Calculated properties

r²SCAN gives B3N2P (Imm2) (+0.8% uniaxial strain along [100]) a longest N–neighbour distance in the first coordination sphere of 1.677 Å and a ⟨ε_⊥⟩ of -0.086 %.
PBE gives Ge3N16Si9 (P1, #1) (-1.5% biaxial strain parallel to (100)) a longest N–neighbour distance in the first coordination sphere of 1.858 Å and a relative change in the (100) interplanar spacing of 0.906 %.
rev-vdW-DF2 gives AsB2Ga2N3 (Pmm2, #25) (at 6 GPa) a longest N–neighbour distance in the first coordination sphere of 1.788 Å and a volume change of -12.33 %.
r²SCAN predicts that Ge2N4Sn (P21/m, #11) (-1% biaxial strain parallel to (100)) has a longest N–neighbour distance in the first coordination sphere of 2.048 Å and a relative change in the (100) interplanar spacing of 0.958 %.
PBEsol gives Ge2N8Si3Sn (Pm, #6) (+1.2% biaxial strain parallel to (001)) a longest N–neighbour distance in the first coordination sphere of 2.013 Å and a relative change in the (001) interplanar spacing of -0.837 %.
r2SCAN+D3(BJ) predicts that AlBN2 (Imm2, #44) has a longest N–neighbour distance in the first coordination sphere of 1.851 Å.
PBEsol predicts that Ta2NS (Amm2) (+2.4% uniaxial strain along [010]) has a longest N–neighbour distance in the first coordination sphere of 2.291 Å and a ⟨ε_⊥⟩ of -0.610 %.
PBE gives GeN8Si5 (Pm, #6) (-1.5% biaxial strain parallel to (001)) a longest N–neighbour distance in the first coordination sphere of 1.838 Å and a relative change in the (001) interplanar spacing of 1.078 %.
PBEsol predicts that Al2GaN3 (Immm, #71) (-0.8% axial strain in the [100] direction) has a longest N–neighbour distance in the first coordination sphere of 2.081 Å and a ⟨ε_⊥⟩ of 0.145 %.
rev-vdW-DF2 gives boron nitride (BN) (Fmm2, #42) (-1% axial strain in the [010] direction) a longest N–neighbour distance in the first coordination sphere of 1.449 Å and a ⟨ε_⊥⟩ of -0.001 %.
PBEsol predicts that F3N3Sb4 (C2/m, #12) (at 6 GPa) has a longest N–neighbour distance in the first coordination sphere of 2.951 Å and a volume change of -9.300 %.
r²SCAN gives CN7Ta8 (Pm, #6) (-1.5% axial strain in the [100] direction) a longest N–neighbour distance in the first coordination sphere of 2.152 Å and a ⟨ε_⊥⟩ of 0.525 %.